Computed values

We ran LDA on the PtZnZr4(100) surface (#12) (16.1 Å slab) (remark: doubtful: the cell's symmetry or starting geometry may have kept it from a lower structure) and found that its work function is 4.3 eV.